Within r2SCAN, Am3TaO6Cl3 (P6_3/m) is found to have a site moments (Am) of 5.26 μB and a site moments (O) of -0.07 μB.
Within r2SCAN, Y8Sc (I4/mmm) is found to have a plasma frequency of 1.58 eV, a rms Fermi velocity of 1.72 ×10⁵ m/s, a resistivity times mean free path of 37.2 ×10⁻¹⁶ Ω m², a lowest plasma frequency of 1.41 eV, a highest plasma frequency of 1.88 eV and a resistivity times mean free path along best axis of 25.9 ×10⁻¹⁶ Ω m².
Ru2I5Cl (Amm2) was studied in r²SCAN+rVV10, where its interband ε2 (0.5 eV) equals 2.5, its interband ε2 (0.75 eV) equals 2.6, its interband ε2 (1 eV) equals 1.4, its interband ε2 (1.25 eV) equals 2.1, its interband ε2 (1.5 eV) equals 4.2 and its interband ε2 (2 eV) equals 5.9.
Within r2SCAN, Ca3Pt7Au2 (R-3m) is found to have an elastic constant (C11) of 236 GPa, an elastic constant (C12) of 114 GPa, an elastic constant (C13) of 99.0 GPa, an elastic constant (C33) of 263 GPa, an elastic constant (C44) of 39.0 GPa and an elastic constant (C14) of 7.5 GPa.
Cs3Li2NpBr9 (P-3m1) was studied in r²SCAN+U, where its net moment equals 0.00 μB/atom.
Within r2SCAN, Pr2Fe2O3S2 (I4/mmm) (remark: 4f levels left out) is found to have a calculated band gap of 0.61 eV.
Within HSE06, Na2SiN2 (Ibam) is found to have a calculated band gap of 3.58 eV.
Within r²SCAN+rVV10, SrMgSn2Se4 (P2/m) is found to have a bulk over shear modulus of 1.86, a longitudinal sound speed of 4.25 km/s, a transverse sound speed of 2.38 km/s, a mean sound speed of 2.65 km/s, a Debye temperature of 264 K and a minimum lattice thermal conductivity of 0.56 W/(m K).
Within r2SCAN, La2RhIn6Sn2 (P4/mmm) is found to have a plasma frequency of 4.27 eV, a rms Fermi velocity of 6.43 ×10⁵ m/s, a resistivity times mean free path of 18.7 ×10⁻¹⁶ Ω m², a lowest plasma frequency of 3.28 eV, a highest plasma frequency of 4.69 eV and a resistivity times mean free path along best axis of 15.9 ×10⁻¹⁶ Ω m².
Within r²SCAN+rVV10, Ag3NpBr6Cl2 (C2/m) is found to have an energy of formation of -0.97 eV/atom.
Within r2SCAN, SrZr(BO3)2 (R-3) is found to have a mean Bader charge (Sr) of 1.70 e, a mean Bader charge (Zr) of 2.77 e, a mean Bader charge (B) of 2.42 e and a mean Bader charge (O) of -1.55 e.
Within r²SCAN + SOC, Ba3PbZr2O9 (P-3m1) is found to have a valence spin splitting of 0.00 meV, a valence spin splitting coefficient α of 0.00 eV Å, a conduction spin splitting of 0.00 meV and a conduction spin splitting coefficient α of 0.00 eV Å.
Sn4GeTe4Se (R3m) was studied in r²SCAN + SOC, where its valence spin splitting equals 200 meV, its valence spin splitting coefficient α equals 2.1 eV Å, its conduction spin splitting equals 130 meV and its conduction spin splitting coefficient α equals 3.3 eV Å.
Within r²SCAN shifted to the HSE06 gap, marcasite-type RuSb2 (Pnnm) is found to have a refractive index at 589 nm (along a) of 5.14, a refractive index at 589 nm (along b) of 5.16 and a refractive index at 589 nm (along c) of 4.43.
C10H20I2N2O2Si2 (P2_1/c) was studied in r²SCAN+rVV10, where its electron density of states mass equals 19 m_e, its effective density of conduction states at 300 K equals 2e+21 per cm³, its distance to the next conduction band equals 0.00 eV, its hole density of states mass equals 26 m_e, its effective density of valence states at 300 K equals 3.3e+21 per cm³ and its distance to the next valence band equals 0.00 eV.
Within r2SCAN, Cu3Se8 (R-3) is found to have a mean Bader basin volume (Cu) of 12.1 Å³ and a mean Bader basin volume (Se) of 23.8 Å³.